Simulation summary

ZnMgSiO$_{4}$ (No. 24) by DFT (PBEsol) -> E$_{f}$ -2.47 eV atom⁻¹